a-Al2O3 slab with 7.2 surface OH per nm², MoO2Cl2 adsorbed on a full inhibitor layer of aniline (bound by aniline + OH* → C6H6N* + H2O; 4.5 per nm²), 1.11 nm² slab cell, gas phase at 10 Pa by transition-state theory on HSE06-D3(BJ)//r2SCAN+rVV10 (remark: not checked against measurements; one patch of a glass that a learned potential made; the slab has a lower form; with estimated vibrations) => log10 of the equilibrium fractional coverage by the intact molecule, ignoring reactions (400 °C) -10.5
gas-phase dissociative electron attachment e⁻ + SbH2(NEtMe) → SbH(NEtMe) + H⁻ by r2SCAN-D4//ωB97X-D3(BJ) (remark: not checked against measurements) => thermochemical threshold energy at 0 K 1.85 eV
TiSi2 in Cmcm, Si on Ti's site by PBEsol + dilute-defect thermodynamics with r2SCAN vibrations (remark: not checked against measurements) => log10 of the equilibrium concentration per lattice site at 400 °C (stoichiometric crystal) -17.2, log10 of the equilibrium concentration per lattice site at 400 °C (0.2 at.% excess Si) -9.2, log10 of the equilibrium concentration per lattice site at 400 °C (0.2 at.% excess Ti) -29.9
TiCl3* → TiCl2* + Cl* on Si-terminated TiSi(210) (b < c < a) by rev-vdW-DF2 (remark: this method missed its lab check) => activation barrier from the adsorbed reactant 0.63 eV